Simulation summary

Crystal & Case & Theory & Remark & Vibrational frequency in the harmonic approximation [1/cm] \\
\hline
α-cristobalite SiO2(101) with 4.9 single silanols per nm² & band of the Si-C stretch of CH2 bonded to C and Si (mixed with the symmetric Si-O stretch of O bonded to two Si; skeletal bend at Si bonded to C, two Cl and O; one mode per cell) at the reacting site after the step O-H* + Si(nPr)Cl3 → O-Si(nPr)Cl2* + HCl, 1.6 nm² cell & r2SCAN+rVV10 & such values missed their lab check in r2SCAN+rVV10; the product may have lower forms & 786 \\